We ran r2SCAN+rVV10 on RbV2OTe2 in No. 123 and found that its ΔE_f is -1.41 eV atom⁻¹. We ran DFT (r2SCAN) on Cs3Ag3As2 in R-3m and found that its ΔE_f is -0.45 eV atom⁻¹. We ran r2SCAN+U+rVV10 on LiVCl3 in No. 148 and found that its ΔE_f is -1.79 eV atom⁻¹. We ran r2SCAN+rVV10 on NaPbBiCl6 in No. 174 and found that its ΔE_f is -1.43 eV atom⁻¹.